At the LAK on r2SCAN geometries level, an O vacancy with one H 2.1 Å away (charge 0; as H on metal; the missing O was bonded to 3 Ga; the metals nearest to the vacant site are Ga at 1.7 Å, Ga at 2.2 Å, Ga at 2.4 Å, Ga at 3.2 Å and Ga at 3.4 Å) in amorphous In-Ga mixed oxide with a molar In-to-Ga ratio of 1:5 (remark: not checked against measurements; a learned potential made the glass; this form is never the stable one in HSE06) shows an rms EPR linewidth ΔB<sub>rms</sub> (whole pattern, In, Ga and H hyperfine structure) of 161.6 mT, a standard deviation σ of the entire In, Ga and H hyperfine pattern in ESR after removing the nucleus with the largest contribution of 4.4 mT and a spin participation number divided by the number of atoms in the cell (N ≈ 180) of 0.019.